First-principles data

According to the study of a defect (r2SCAN, against HSE06's band edges, with one trapped carrier's self-interaction removed), Ba on Bi's site in Ba2BiTaO6 (R-3) has a defect formation energy E_f (EF at midgap, most favorable chemical potentials) of 0.05 eV.

At the the study of a defect (r2SCAN, against HSE06's band edges) level, calcium at the sodium position in rhombohedral AlNaS2 (No. 166) shows a defect formation energy E_f (EF at midgap, most favorable chemical potentials) of 0.18 eV.

At the the study of a defect (r2SCAN, against HSE06's band edges) level, strontium at the lanthanum position in tetragonal ZnLa2O4 (No. 139) shows a defect formation energy E_f (EF at midgap, most favorable chemical potentials) of 0.20 eV.

According to the study of a defect (r2SCAN+rVV10, against HSE06's band edges), P vacancy in CaMg2P2 (P-3m1) has a defect formation energy E_f (EF at midgap, most favorable chemical potentials) of 1.01 eV.